Bi2O3 (R3m) was studied in r²SCAN, where its theoretical density equals 5.68 g/cm^3, its decomposition energy ΔEd (compound minus competing phases) equals 179 meV/atom and its atomization energy per atom equals 3.72 eV per atom. As measured, Bi2O3 (P21/c) has a cohesive energy of 1735.6 kJ/mol (298 K, enthalpy of atomisation at 298.15 K). As measured, Bi2O3 (bismite, P21/c) has a density of 9200 kg/m³ (298 K).

Within r²SCAN+DMFT at 600 K with a fixed double counting, paramagnetic, Sn5Pd4Fe2Ti2Zr3 (P42/nmc) (double counting: fixed, bands: r2scan, kelvin: 600) is found to have a DMFT bandgap Eg in the PM phase of 0.0 eV, a maximum single-axis long-lived local moment of the paramagnetic phase from DMFT of 0.73 Bohr magnetons and a largest unscreened (instantaneous) local moment along one axis within DMFT of 1.84 Bohr magnetons.

the Mn2MgLi5N3S(11-1) surface (Pc) was studied in r²SCAN (remark: may be polar), where its surface energy equals 0.92 J m⁻².

Within r²SCANh, SrC2-II is found to have a calculated energy gap of 3.28 eV.